r2SCAN+rVV10 run on coincidence interface of Cu(111) with Ti(0001), 4:3 surface cells in registry, relative rotation 30°, titanium strained by -0.6% and -0.6% (remark: the same calculation in r2SCAN missed its lab check; an idealized interface) finished: Wad = 3.89 J/m^2
r²SCAN run on Cu(111) (A1)/NiSi(010) (MnP prototype) heterojunction, lower crystal first, 16:3 ratio of surface cells, max. strain 2.4%, 9° between close-packed directions of adjacent crystals (remark: this method missed its lab check; an idealized interface) finished: work of adhesion between the lower Cu and the upper NiSi = 2.72 J/m^2
r²SCAN run on hcp Ru(0001) / Si-terminated fluorite NiSi2(111) junction, lower crystal first, 13:7 ratio of surface cells, max. strain 1.7%, 5° between close-packed directions of adjacent crystals (remark: this method missed its lab check; an idealized interface) finished: work of adhesion between the lower Ru and the upper NiSi2 = 3.60 J/m^2
PBEsol run on the bcc Mo(110) / C54 TiSi2(001) junction, listed from the bottom up, matched at 11:4 surface cells, strained by up to 2%, each crystal's close-packed rows turned from the last one's by 12°, with a the shortest axis and c the longest (remark: the same calculation in r2SCAN missed its lab check; an idealized interface) finished: work of adhesion between the lower Mo and the upper TiSi2 = 4.32 J/m^2
PBEsol run on fcc Cu(111) / 1 atomic plane of hcp Ru(0001) / fcc Cu(111) junction, listed from the bottom up, coherent, strained by up to 6.5%, close-packed rows parallel, the two leads aligned (remark: the same calculation in r2SCAN missed its lab check; an idealized interface) finished: work of adhesion between the Ru and the upper Cu = 3.93 J/m^2